Calculated properties

crystal; space group; case; functional; average outward displacement of the defect's nearest neighbors [Å]; maximum host-atom displacement [Å]
LaYGaAl; F-43m; neutral Al vacancy, 32-atom cell; r2SCAN; -0.055; 0.065
CuIn4AlO8; F-43m; neutral In vacancy, 28-atom cell; r2SCAN; 0.181; 0.286
Sc₂Ir₅B₄; Fmmm; neutral missing B atom, 33-site supercell; r2SCAN; -0.009; 0.150
Hf4NiSi; P4/mcc; neutral Si-on-Ni antisite, 24-atom cell; r2SCAN; 0.026; 0.072
PdCuIn₄; I422; neutral missing Cu atom, 24-site supercell; r2SCAN; -0.038; 0.051
Ca₈AuBi₅; I4̄; neutral missing Ca atom (site 1 of 2), 28-site supercell; PBEsol; 0.027; 0.974
InGa₂AlAs₄; C2/m; neutral In-on-Ga antisite, 32-site supercell; PBEsol; 0.093; 0.111
Ti₁₃Co₂; P1̄; neutral missing Ti atom (site 2 of 7), 30-site supercell; r2SCAN; -0.274; 1.710